Task: estimate the rev-vdW-DF2 result for SiBr3CH3 adsorbed on Si/Ti-terminated C54-TiSi2(131) (axes a < b < c) (remark: this method missed its lab check on binding energies).
Answer: ΔG_ads (harmonic approximation, 200 °C, 10 Pa) 0.12 eV, ΔG_ads (harmonic approximation, 300 °C, 10 Pa) 0.37 eV and ΔG_ads (harmonic approximation, 400 °C, 10 Pa) 0.62 eV

Q: What does RPBE//rev-vdW-DF2 give for Ru(0001) with adsorbed Ru(CH₂CHCHCH₂)(CO)₃ (remark: the same calculation in rev-vdW-DF2 missed its lab check on binding energies)?
A: The ΔG_ads (harmonic approximation, 200 °C, 10 Pa) is -0.18 eV, the ΔG_ads (harmonic approximation, 300 °C, 10 Pa) is 0.13 eV and the ΔG_ads (harmonic approximation, 400 °C, 10 Pa) is 0.45 eV.

Q: What does r2SCAN+rVV10//rev-vdW-DF2 give for C2H2 adsorbed on Rh(211) (remark: the same calculation in rev-vdW-DF2 missed its lab check on binding energies; the slab's lower magnetic state isn't used)?
A: The ΔG_ads (harmonic approximation, 200 °C, 10 Pa) is -2.24 eV, the ΔG_ads (harmonic approximation, 300 °C, 10 Pa) is -1.98 eV and the ΔG_ads (harmonic approximation, 400 °C, 10 Pa) is -1.73 eV.

Task: estimate the optB88-vdW//rev-vdW-DF2 result for MoOCl₄/MoSi₂(110) (tetragonal phase, Mo/Si-terminated) (remark: the same calculation in rev-vdW-DF2 missed its lab check on binding energies).
Answer: ΔG_ads (harmonic approximation, 200 °C, 10 Pa) -3.54 eV, ΔG_ads (harmonic approximation, 300 °C, 10 Pa) -3.26 eV and ΔG_ads (harmonic approximation, 400 °C, 10 Pa) -2.99 eV

Task: estimate the rev-vdW-DF2 result for (CH3)3CNH2 adsorbed on Mo(110) (remark: this method missed its lab check on binding energies).
Answer: ΔG_ads (harmonic approximation, 200 °C, 10 Pa) -0.06 eV, ΔG_ads (harmonic approximation, 300 °C, 10 Pa) 0.19 eV and ΔG_ads (harmonic approximation, 400 °C, 10 Pa) 0.45 eV

Q: What does optB88-vdW//rev-vdW-DF2 give for Al(N(CH3)2)2(CH3O) adsorbed on Al-terminated Al3Ta(110) (remark: the same calculation in rev-vdW-DF2 missed its lab check on binding energies)?
A: The ΔG_ads (harmonic approximation, 200 °C, 10 Pa) is -1.71 eV, the ΔG_ads (harmonic approximation, 300 °C, 10 Pa) is -1.36 eV and the ΔG_ads (harmonic approximation, 400 °C, 10 Pa) is -1.01 eV.

Q: What does r2SCAN+rVV10//rev-vdW-DF2 give for CO2 adsorbed on Ir(211) (remark: the same calculation in rev-vdW-DF2 missed its lab check on binding energies)?
A: The ΔG_ads (harmonic approximation, 200 °C, 10 Pa) is 0.31 eV, the ΔG_ads (harmonic approximation, 300 °C, 10 Pa) is 0.54 eV and the ΔG_ads (harmonic approximation, 400 °C, 10 Pa) is 0.76 eV.